First-principles data

Calculations on CaMgSi in P63mc with DFT (PBEsol) yield a density of states within about 0.2 eV of the Fermi energy of 0.107 states/eV per atom, a Hill-averaged shear modulus GH of 39.54 GPa, an E_Hill of 93.28 GPa, a single-crystal elastic constant C11 of 114.9 GPa, a single-crystal elastic constant C12 of 37.35 GPa and a single-crystal elastic constant C13 of 23.53 GPa.
With DFT (PBEsol), we obtain for Ti6GaSn2 in P-62m a density of states within about 0.2 eV of the Fermi energy of 0.828 states/eV per atom, a Hill-averaged shear modulus GH of 58.56 GPa, an E_Hill of 151.4 GPa, a single-crystal elastic constant C11 of 205.6 GPa, a single-crystal elastic constant C12 of 89.80 GPa and a single-crystal elastic constant C13 of 92.89 GPa.
Calculations on tetragonal Ta2W2Re in I4mm with DFT (r2SCAN) yield a density of states within about 0.2 eV of the Fermi energy of 0.331 states/eV per atom.
Calculations on hexagonal ordered Sc2In0.5Al0.5 in P-6m2 (+3% [0001]/[1-100] shear strain) with hybrid DFT (HSE06) yield a density of states within about 0.2 eV of the Fermi energy of 0.966 states/eV per atom, a strain energy of 3.256 meV/atom and a σ_shear of 1.546 GPa.
Calculations on tetragonal cobalt distannide in I4/mcm ([100] axis strained uniaxially by +1.2%) with LDA (VWN) yield a density of states within about 0.2 eV of the Fermi energy of 0.503 states/eV per atom.
Calculations on tetragonal CaLa2SnN in P4/mmm with DFT (r2SCAN) yield a density of states within about 0.2 eV of the Fermi energy of 0.433 states/eV per atom.
With DFT (PBEsol), we obtain for tetragonal PbAgO2 in P4/mmm a density of states within about 0.2 eV of the Fermi energy of 0.250 states/eV per atom, an average electron speed at the Fermi level of 6.245 10⁵ m/s, a Hill-averaged shear modulus GH of 39.89 GPa, an E_Hill of 106.9 GPa, a single-crystal elastic constant C11 of 260.6 GPa and a single-crystal elastic constant C12 of 118.5 GPa.
Calculations on tetragonal bismuth oxytelluride in I4/mmm (+1.6% biaxial strain parallel to (110)) with DFT (r2SCAN) yield a density of states within about 0.2 eV of the Fermi energy of 0.039 states/eV per atom, a strain energy of 4.775 meV/atom and a mean in-plane stress σ∥ (positive = tensile) of 2.270 GPa.